Computed values

formula & space group & system & method & remark & result \\
\hline
2H-tantalum disulphide & - & O at the S position (O$_{\mathrm{S}}$), 1 of 16 replaced & rVV10 & doubtful: the cells may differ in a second way, such as a distortion that only some of them made, so their differences needn't come from the stated change & DOS within ~0.4 eV of E$_{F}$ 0.633 states/eV per atom \\
triclinic Mg$_{2}$Pb$_{5}$Se$_{7}$ & P$\bar{1}$, No. 2 & neutral interstitial Mg (Mg$_{\mathrm{i}}$), periodic cell with 28 atoms & HISS+SOC & - & calculated ε(lowest unoccupied) − ε(highest occupied) 0.000 eV \\
cubic thallium(I) astatide & Fm$\bar{3}$m, No. 225 & (001) slab, 10.5 Å thin film & HLE17 & - & ionization potential (IP) 6.3 eV \\
MnSn2 & I4/mcm & Be substituting for Sn, 1 in 16 & HSE06 hybrid DFT & - & DOS within ~0.4 eV of E$_{F}$ 0.395 states/eV per atom; spin polarization near the Fermi level -11.29 %; M$_{tot}$ per cell 31.5 μ_B; largest local magnetic moment (spin contribution) 4.245 μ_B \\
stishovite (silicon(IV) oxide) & P4$_{2}$/mnm, No. 136 & neutral Si-site vacancy (V$_{\mathrm{Si}}$), supercell of 24 atoms, under oxygen-rich conditions & r2SCAN+D3(BJ) & doubtful: it includes the strain energy of another functional's geometry & energy of formation 6.3 eV \\
monoclinic Sc$_{3}$NO$_{3}$ & P2$_{1}$/m, No. 11 & - & DFT (PBEsol) & - & min. optical phonon freq. at Γ (imag. as negative) 109.4 cm^-1 \\
cubic Li$_{2}$MgSi & F$\bar{4}$3m, No. 216 & neutral Mg antisite on the Li site (Mg$_{\mathrm{Li}}$) (next to 4 Li and 4 Si), 64-atom simulation cell, with respect to the elemental phases & DFT-LDA & doubtful: it includes the strain energy of another functional's geometry & energy of formation 0.6 eV \\
tetragonal NbIr$_{2}$Rh & P4/mmm, No. 123 & neutral Rh antisite on the Ir site (Rh$_{\mathrm{Ir}}$), periodic cell with 32 atoms & r2SCAN meta-GGA & - & DOS within ~0.4 eV of E$_{F}$ 0.439 states/eV per atom \\
tetragonal Ta$_{3}$Pd$_{7}$Au$_{2}$ & I4/mmm, No. 139 & - & rev-vdW-DF2 & - & DOS within ~0.4 eV of E$_{F}$ 0.476 states/eV per atom \\
PbSn2S2Se & Cmc21 & (110) surface, 17.0 Å film & DFT-LDA & doubtful: the cells may differ in a second way, such as a distortion that only some of them made, so their differences needn't come from the stated change & calculated E$_{g}$ (direct) 1.135 eV \\
Pb4SnS4Se & Cm & - & OFR2 & - & calculated E$_{g}$ (direct) 0.361 eV \\
CrMnPd6 & P4/mmm & Zn substituting for Mn, 1 in 4 & r2SCAN+rVV10 & - & DOS within ~0.4 eV of E$_{F}$ 1.048 states/eV per atom; spin polarization near the Fermi level 23.54 %; M$_{tot}$ per cell 27.17 μ_B; largest local magnetic moment (spin contribution) 4.296 μ_B \\
monoclinic SrCa$_{2}$Cu$_{3}$O$_{6}$ & C2/m, No. 12 & - & HSE12s+SOC & - & calculated E$_{gap}$ 0.0 eV \\
monoclinic LiBaGaP$_{2}$ & C2/m, No. 12 & - & r2SCAN meta-GGA & - & electron effective mass m* 0.36 m0 \\
Cs4AuHCl2 & P2/m & Se substituting for Cl (site 1 of 2), 1 in 8 & HSE06 hybrid DFT & - & substitution energy 3.0 eV \\
tetragonal CrFe$_{5}$Al$_{4}$ & P4/mmm, No. 123 & (110) slab, 8.0 Å thin film & r2SCAN meta-GGA & doubtful & calculated E$_{gap}$ 0.0 eV \\
trigonal Ge$_{2}$As$_{2}$Te$_{5}$ & P$\bar{3}$m1, No. 164 & Pt at the Te position (Pt$_{\mathrm{Te}}$) (next to 3 As), with 5% platinum & r2SCAN+rVV10 & - & average distance from the impurity site to the 3 nearest atoms 2.548 Å; ΔV/V (per-atom volumes) -2.570 % \\
hexagonal ScZrCu$_{4}$Ga$_{2}$ & P$\bar{6}$m2, No. 187 & - & DFT (PBEsol) & - & ΔE$_{f}$ -0.4 eV per atom \\
MgAu6In & P-6m2 & neutral Au interstitial, 24-atom cell & DFT (PBEsol) & - & DOS within ~0.4 eV of E$_{F}$ 0.289 states/eV per atom \\
cubic tin monotelluride & - & S at the Te position (S$_{\mathrm{Te}}$), 1 of 16 replaced & HSE06 hybrid DFT & doubtful: the cells may differ in a second way, such as a distortion that only some of them made, so their differences needn't come from the stated change & substitution energy -0.1 eV \\
tetragonal CoPd$_{4}$Al$_{5}$ & P4/mmm, No. 123 & (101) slab, 8.7 Å thin film & r2SCAN meta-GGA & doubtful & electron work function 4.2 eV \\
tetragonal RbMgP & P4/nmm, No. 129 & - & DFT-LDA & - & reciprocal of the direction-averaged inverse hole effective mass 0.707 m0 \\
orthorhombic Ca$_{2}$Ag$_{4}$Al$_{5}$ & Fmmm, No. 69 & neutral Ca-site vacancy (V$_{\mathrm{Ca}}$), periodic cell with 33 atoms & r2SCAN+D3(BJ)-ATM & - & DOS within ~0.4 eV of E$_{F}$ 0.324 states/eV per atom \\
orthorhombic ordered Sr$_{2}$Sn$_{0.5}$Si$_{0.5}$O$_{4}$ & F222, No. 22 & - & AM05 & - & reciprocal of the direction-averaged inverse hole effective mass 2.683 m0; energy relative to the composition-weighted average of Sr$_{2}$SiO$_{4}$ and Sr$_{2}$SnO$_{4}$ in their Fddd forms 25.83 meV atom⁻¹ \\
LaPtRhGe2 & - & (100) film, about 8 Å thick (on the ordered crystal's own axes), with Ni for the outermost Pt & r2SCAN meta-GGA & - & DOS within ~0.2 eV of E$_{F}$ 0.641 states/eV per atom \\
MoTiV2O8 & Cmm2 & - & DFT (PBEsol) & - & longitudinal wave speed c$_{L}$ in a polycrystal 8.491 km/s; v$_{t}$ (polycrystal) 4.529 km/s; elastic Debye temperature θ$_{D}$ 695.0 K \\
IrZn8 & I4/mmm & (100) surface, 16.3 Å film & HISS & - & calculated E$_{gap}$ 0.0 eV \\
tetragonal CaCoF$_{4}$ & I4$_{1}$/a, No. 88 & - & DFT-LDA & - & net magnetization 0.5 μB per atom \\
tetragonal Ti$_{3}$WIr$_{2}$ & P4/mmm, No. 123 & (110) slab, 8.8 Å thin film & r2SCAN meta-GGA & - & γ$_{surf}$ 2.4 J/m2 \\
rhombohedral NiAu$_{3}$As$_{8}$ & R$\bar{3}$, No. 148 & - & DFT (PBEsol) & - & c$_{33}$ 155.8 GPa; c$_{44}$ 56.13 GPa; Poisson's ratio (Voigt–Reuss–Hill average) 0.321 \\
rocksalt magnesium selenide & - & S at the Se position (S$_{\mathrm{Se}}$), 1 of 27 replaced & HSE06 hybrid DFT & doubtful: it includes the strain energy of another functional's geometry & substitution energy -0.3 eV \\
hexagonal CaRh$_{3}$Ga$_{2}$ & P6/mmm, No. 191 & Pb at the Ga position (Pb$_{\mathrm{Ga}}$), 1 of 12 replaced & r2SCAN+SOC & - & DOS within ~0.4 eV of E$_{F}$ 0.545 states/eV per atom \\